DFT results

TASK on r²SCAN geometries gives the F-43m AlSb host with zinc incorporated at 1.56% of the aluminum lattice positions (2.7×10²⁰ cm⁻³) (periodically repeated neutral impurity, at the pure host's r2SCAN+rVV10 lattice constants, SOC not included) (remark: the same calculation in HSE06 missed its lab check) a calculated dopant-induced band-gap change ΔEg between host-derived band edges of -0.039 eV.